Calculated properties

The reaction O-Ta(NMe2)4* + H2 → O-TaH(NMe2)3* + HNMe2 (co-reactant's ligand exchange; following O-H* + Ta(NMe2)5 → O-Ta(NMe2)4* + HNMe2; the grafted Ta is bonded to one O of the surface) on hydroxylated α-cristobalite SiO₂(101) (single silanols, 4.9 OH/nm²) (1.63 nm² supercell) was studied in HSE06-D3(BJ)//r2SCAN+rVV10 with a ωB97M-V cluster correction (remark: not checked against measurements), where its initial-state adsorption energy ΔE_ads (negative if energetically favourable) equals -0.07 eV, its net energy change from isolated reactants to isolated products equals 0.67 eV, its energy of the adsorbed products relative to the separated reactants, prior to desorption equals -0.34 eV and its desorption energy of the gas-phase product equals 1.01 eV.